Simulation summary

Calculations on trigonal NbS2 (niobium(IV) sulfide) [P-3m1, no. 164] with rev-vdW-DF2 yield a density of states within about 0.2 eV of the Fermi level of 0.574 states/eV per atom, a mean Fermi velocity of 4.590 10⁵ m/s, a shear modulus (Hill average) of 35.37 GPa, a Young's modulus (Hill average) of 85.53 GPa, an elastic constant C11 of 165.2 GPa and an elastic constant C12 of 33.84 GPa.
Calculations on monoclinic Cu3CoF6 [P2_1/c, no. 14] with r²SCAN yield a largest spin moment on one atom of 0.970 μB.